Calculated properties

Crystal, Symmetry, System, Theory, Result
SnGe3O7, "C2, monoclinic", -, MACE-MPA-0+D3(BJ) (machine-learned potential), VRH shear modulus G 46.33 GPa; VRH-averaged elastic modulus E 122.1 GPa; Poisson's ratio from the Hill-averaged bulk and shear moduli 0.318; aggregate compressional wave velocity VP 5.629 km s⁻¹; polycrystalline shear wave velocity 2.907 km s⁻¹; Debye temperature ΘD from the average sound velocity 419.2 K
HfTi2SiO8, "Pm, monoclinic", +1.5% [010] uniaxial strain, LDA, "ΔE vs. the undeformed cell 2.605 meV atom⁻¹; uniaxial stress (+ tensile, − compressive) 5.543 GPa"